Simulation summary

r2SCAN meta-GGA gives a dilute Bi dopant in InZr3N (#63) a bismuth heat of solution of -1.13 eV, a bismuth solution energy E_sol at saturation of -0.12 eV and a Bi impurity relaxation volume Ω_rel of 1.4 Å^3.
r2SCAN meta-GGA predicts that a dilute Bi solute in MoB3 (R-3m) has a bismuth heat of solution of 7.76 eV, a bismuth solution energy E_sol at saturation of 7.76 eV and a Bi impurity relaxation volume Ω_rel of 12.2 Å^3.
r2SCAN meta-GGA gives a dilute Bi dopant in Zr4YN6 (#63) a bismuth heat of solution of 3.04 eV, a bismuth solution energy E_sol at saturation of 3.04 eV and a Bi impurity relaxation volume Ω_rel of 4.3 Å^3.
r2SCAN meta-GGA gives a dilute Bi dopant in Co10FeB3 (#225) a bismuth heat of solution of 1.50 eV, a bismuth solution energy E_sol at saturation of 1.50 eV and a Bi impurity relaxation volume Ω_rel of 9.7 Å^3.
r2SCAN meta-GGA predicts that a dilute Bi dopant in tetragonal Cr2B has a bismuth heat of solution of 5.34 eV, a bismuth solution energy E_sol at saturation of 5.34 eV and a Bi impurity relaxation volume Ω_rel of 13.5 Å^3.
r2SCAN meta-GGA predicts that a dilute Bi solute in Fe3Ir4 (I4/mmm) has a bismuth heat of solution of 1.52 eV, a bismuth solution energy E_sol at saturation of 1.59 eV and a Bi impurity relaxation volume Ω_rel of 9.9 Å^3.